Computed values

When wz-Al0.75Sc0.25N with a cation-site Y concentration of 16.7% ((0001) layer biaxially strained by -3%, one quasi-random Al28Sc12Y8N48 structure, one polar domain) is calculated with PBEsol (remark: not checked against measurements), the C11 is 259 GPa, the C12 is 150 GPa, the C13 is 129 GPa, the C33 is 226 GPa and the C44 is 62 GPa.
When (Li, Sc)-codoped w-ZnO with Li on 25% and Sc on 25% of cation sites (zero stress, single Zn24Li12Sc12O48 SQS, monodomain state) is calculated with HSE06 (remark: not checked against measurements), the C11 is 150 GPa, the C12 is 91 GPa, the C13 is 89 GPa, the C33 is 100 GPa and the C44 is 55 GPa.
We ran r2SCAN+rVV10 on wurtzite AlN with Sc on 25% of the cation sites ((0001) film at -2% biaxial strain, one quasi-random Al36Sc12N48 cell, single domain) (remark: not checked against measurements) and found that its C11 is 355 GPa, its C12 is 168 GPa, its C13 is 134 GPa, its C33 is 302 GPa and its C44 is 93 GPa.
When Al,Ta-codoped polar orthorhombic ZrO2 (Pca2₁) with 6.25% Al and 6.25% Ta on the cation sites (σ = 0, Zr28Al2Ta2O64 SQS (one configuration), monodomain, direction 1 = longest axis, direction 3 = +P defined from the fluorite structure) is calculated with HSE06 (remark: not checked against measurements), the C11 is 265 GPa, the C22 is 386 GPa, the C33 is 388 GPa, the C23 is 126 GPa, the C13 is 67 GPa and the C12 is 100 GPa.
When wz-AlN with a cation-site In concentration of 16.7% ((0001) layer biaxially strained by +2%, one quasi-random Al40In8N48 structure, one polar domain) is calculated with PBEsol (remark: not checked against measurements), the C11 is 310 GPa, the C12 is 105 GPa, the C13 is 100 GPa, the C33 is 288 GPa and the C44 is 101 GPa.
We ran r2SCAN+rVV10 on w-Al0.67Sc0.33N with Ca at 6.25% of the metal sites and charge-balancing vacancies at 2.08% of the N sites (zero stress, single Al29Sc16Ca3N47 SQS, monodomain state) (remark: not checked against measurements) and found that its C11 is 261 GPa, its C12 is 136 GPa, its C13 is 122 GPa, its C33 is 201 GPa and its C44 is 93 GPa.
We ran r2SCAN on polar orthorhombic ZrO2 (space group 29) with cation-site Fe at 12.5% and compensating O vacancies on 3.12% of the O sublattice (σ = 0, Zr28Fe4O62 SQS (one configuration), monodomain, direction 1 = longest axis, direction 3 = +P defined from the fluorite structure) (remark: not checked against measurements; the polar phase is strongly distorted) and found that its C11 is 287 GPa, its C22 is 345 GPa, its C33 is 350 GPa, its C23 is 119 GPa, its C13 is 83 GPa and its C12 is 112 GPa.
We ran LDA on wurtzite AlN with B on 4.17% of the cation sites ((0001) film at 0% biaxial strain, one quasi-random Al46B2N48 cell, single domain) (remark: not checked against measurements) and found that its C11 is 404 GPa, its C12 is 146 GPa, its C13 is 115 GPa, its C33 is 379 GPa and its C44 is 118 GPa.
When wz-Al0.67Sc0.33N with a cation-site B concentration of 8.33% (zero stress, single Al28Sc16B4N48 SQS, monodomain state) is calculated with HSE06 (remark: not checked against measurements), the C11 is 305 GPa, the C12 is 151 GPa, the C13 is 124 GPa, the C33 is 193 GPa and the C44 is 101 GPa.
When polar orthorhombic (Pca21) Hf0.5Zr0.5O2 with Sc on 6.25% of the cation sites, compensating vacancies on 1.56% of the O sites and uncompensated vacancies on 3.12% of the O sites (stress-free, one quasi-random Hf15Zr15Sc2O61 cell, single domain, axis 1 the long one and 3 along the polarization as counted from fluorite) is calculated with LDA (remark: not checked against measurements), the C11 is 384 GPa, the C22 is 377 GPa, the C33 is 360 GPa, the C23 is 131 GPa, the C13 is 129 GPa and the C12 is 162 GPa.
When wz-AlN with a cation-site Y concentration of 8.33% ((0001) layer biaxially strained by -1%, one quasi-random Al44Y4N48 structure, one polar domain) is calculated with r2SCAN (remark: not checked against measurements), the C11 is 371 GPa, the C12 is 151 GPa, the C13 is 117 GPa, the C33 is 350 GPa and the C44 is 105 GPa.
When wurtzite AlN:Mg,Hf (12.5 cation% Mg, 12.5 cation% Hf, substituted as whole cation columns along c) (Al36Mg6Hf6N48 supercell, zero stress, monodomain) is calculated with HSE06 (remark: not checked against measurements), the C11 is 339 GPa, the C12 is 145 GPa, the C13 is 117 GPa, the C33 is 285 GPa and the C44 is 111 GPa.